DFT results

Compound  Symmetry  Case  Method  Remark  Result
Pd3Au  I4/mmm, #139  -  PBEsol  -  density of states within about 0.4 eV of the Fermi level 1.460 states/eV per atom
Ti4GeN2  Cmcm, #63  substitutional lead impurity at the titanium site (14-fold site), 1 in 24  r2SCAN  -  lattice constant a 3.139 Å; lattice constant b 10.30 Å; lattice constant c 10.92 Å; mean distance from the doped site to its 2 nearest neighbours 2.420 Å; change in volume per atom 2.487 %
zinc-blende GaP  F-43m, #216  substitutional selenium impurity at the gallium site, 6.25% Se  r2SCAN  -  net spin moment of the cell 1 μB; largest spin moment on one atom 0.311 μB
SnSe  P21/m  sheet, 4 layers  PBEsol  doubtful: the cells may differ in a second way, such as a distortion that only some of them made, so their differences needn't come from the stated change  hole mass (harmonic mean over directions) 0.151 m_e
PbSnPo2  R-3m, #166  (11-20) slab, 6.9 Å film  HSE06  -  calculated band gap 0.00 eV
ordered Cd0.75Hg0.25O  Pmn21, #31  (0 1 0) slab, 12.7 Å film  HSE06  doubtful: it includes the strain energy of another functional's geometry  surface energy 0.66 J/m²
As2Se3  C2/m, #12  substitutional tungsten impurity at the arsenic site (3-fold site), 1 in 12  TPSS  doubtful: it includes the strain energy of another functional's geometry  substitution energy 1.68 eV
InSiTe3  -  Al substituting for Si in a sheet, 1 in 6  HSE06  -  work function 5.63 eV
Sn7Ge2Si5  R3m, #160  substitutional aluminum impurity at the germanium site (next to 1 Si and 3 Sn), 1 in 6  rev-vdW-DF2  -  density of states within about 0.4 eV of the Fermi level 0.114 states/eV per atom
NbNi5  F-43m, #216  substitutional vanadium impurity at the niobium site, 1 in 4  SG4  -  density of states within about 0.4 eV of the Fermi level 1.019 states/eV per atom
YRhAuAg  Pmmm, #47  substitutional mercury impurity at the gold site, 1 in 8  PBEsol  doubtful  density of states within about 0.4 eV of the Fermi level 0.297 states/eV per atom
LaPtNi2  C2/m, #12  neutral missing lanthanum atom (16-fold site), 36-atom cell, from the pure elements  r2SCAN+rVV10  doubtful: it includes the strain energy of another functional's geometry  formation energy 2.23 eV
MnSe  Pmm2, #25  substitutional chromium impurity at the manganese site (7-fold site), 1 in 12  PBEsol  -  substitution energy 0.23 eV
Ni5Cu4  I4/mmm, #139  -  EAM (force field)  -  volume 11.3 Å³ per atom
ordered Cu2Te0.5Se2.5  Pmmn, #59  substitutional arsenic impurity at the selenium site (next to 4 Cu), 1 in 20  PBEsol  -  substitution energy 0.71 eV
ordered KIn0.5Ga0.5Te2  I-4, #82  -  LDA  doubtful: it relaxed to a cell whose proportions differ from the given one's by over 8%  volume 35.3 Å³ per atom
NbW2MoS8  Imm2, #44  neutral missing sulfur atom (site 2 of 4), 24-atom cell  r2SCAN+D3(BJ)  -  density of states within about 0.4 eV of the Fermi level 0.168 states/eV per atom
TiMoB4  P6/mmm, #191  -  HSE06  -  density of states within about 0.4 eV of the Fermi level 0.282 states/eV per atom
Mg5ZnO6  P4/mmm, #123  neutral zinc-on-magnesium antisite defect (site 3 of 3), 48-atom cell, from the pure elements  r2SCAN+D3(BJ)  -  formation energy 2.97 eV
W4C3  I4/mmm, #139  neutral missing tungsten atom (4-fold site), 35-atom cell  BLYP  -  density of states within about 0.4 eV of the Fermi level 0.410 states/eV per atom
K3RbAl4As4O2  P1  -  SevenNet-0+D3(BJ) (machine-learned potential)  -  formation energy -1.09 eV per atom
Zr3AlC  Cmcm  Na substituting for Zr (15-fold site), 1 in 18  BEEF-vdW  doubtful: it includes the strain energy of another functional's geometry  substitution energy 3.15 eV
NaBeSb  P63/mmc, #194  (11-20) slab, 4.1 Å film  r2SCAN  -  calculated band gap 1.96 eV
Zr6IrBiSb  P-6, #174  -  SCAN  -  calculated band gap 0.00 eV
Hf5Ga2N3  R-3m, #166  neutral hafnium self-interstitial, 40-atom cell  PBEsol  -  density of states within about 0.4 eV of the Fermi level 0.387 states/eV per atom
Sc6MnGa5  Immm, #71  (0 0 1) slab, 20.8 Å film  SevenNet-l3i5 (machine-learned potential)  -  surface energy 0.83 J/m²
ordered CuInSe1.5S0.5  C2, #5  -  TM  doubtful: it includes the strain energy of another functional's geometry  energy of mixing from CuInSe2 and CuInS2 in the I-42d structure 1.400 meV/atom
Rb2AgAuH6  I4/mmm, #139  (1 0 0) slab, 5.8 Å film  PBEsol  -  ionization potential 4.47 eV
HfSe3  -  substitutional sulfur impurity at the selenium site (3-fold site) in a sheet, 1 in 48  r2SCAN+D3(BJ)-ATM  -  ionization potential 5.59 eV
CoCuSn2  P-3m1  (10-10) surface, 6.9 Å film  r2SCAN  -  mean distance to the nearest neighbour 2.496 Å; distance between the film's outermost nuclei 5.410 Å; shortest distance between two atoms 2.480 Å
LaYAgCu  F-43m  (110) surface, 12.7 Å film  PET-OMAD-S (machine-learned potential)  -  surface energy 0.81 J/m²
TaCo4Al5  P4/mmm, #123  (1 0 1) slab, 11.1 Å film  vdW-DF  -  work function 3.85 eV